## surface reaction MoI(ads) + H(ads) → Mo(ads) + HI(ads) on Mo(111)
rev-vdW-DF2 results
remark: this method missed its lab check
E<sub>a</sub> relative to separately adsorbed reactants: 2.44 eV

## *N<sub>2</sub>H<sub>4</sub> + *O → *NH<sub>2</sub>NH + *OH on Ru(0001)
RPBE//rev-vdW-DF2 results
E<sub>a</sub> relative to separately adsorbed reactants: 0.56 eV

## *NH<sub>2</sub> + *O → *NH + *OH on Ir(111)
r2SCAN+rVV10//rev-vdW-DF2 results
remark: the same calculation in rev-vdW-DF2 missed its lab check
E<sub>a</sub> relative to separately adsorbed reactants: 1.16 eV

## the reaction H2O* + F* → HF* + OH* on Rh(111)
r2SCAN+rVV10//rev-vdW-DF2 results
remark: the same calculation in rev-vdW-DF2 missed its lab check; a lower minimum lies just before the saddle; the slab's lower magnetic state isn't used; the top lies below the separated reactants or products
E<sub>a</sub> relative to separately adsorbed reactants: 0.27 eV